DFT results

InGaZnO4 in a low-density amorphous state at 5.53 g/cm³, O atom (bonded to 2 Ga and 1 Zn; 2.49 Å from the defect) at an O vacancy (charge +2; the missing O was bonded to 2 Ga and 2 Zn; nearest metals Zn at 2.1 Å, Ga at 2.3 Å, Ga at 2.4 Å, Zn at 2.4 Å and Ga at 2.9 Å); DFT (r2SCAN) (remark: not checked against measurements; a learned potential made the glass; without the cell's charged background, about 0.2 eV higher per unit of positive charge; with the core hole its sign may differ); initial-state O 1s binding energy relative to the average for oxygen in the defect-free film: 1.05 eV; O 1s binding energy shift without final-state effects, relative to the same atom in the absence of the defect: 0.84 eV